We ran r2SCAN+rVV10 on one CO molecule in standard-density a-SiO$_{2}$ network prepared by the bond-switch technique (at one cell's lowest site, centred 3.27 Å from the nearest atom of the undisturbed glass, closest contact C to O 3.09 Å, at rest) (remark: the glass is a bond-switching model) and found that its highest harmonic normal-mode frequency of the gas species with the glass network fixed is 2180 cm⁻¹, its 2nd highest harmonic frequency of the guest (host atoms fixed) is 130 cm⁻¹, its 3rd largest harmonic wavenumber of the guest species with the host immobilized is 80 cm⁻¹, its 4th highest harmonic frequency from the guest-only partial Hessian is 70 cm⁻¹, its 5th highest harmonic frequency from the guest-only partial Hessian is 50 cm⁻¹ and its 6th highest harmonic frequency from the guest-only partial Hessian is 40 cm⁻¹.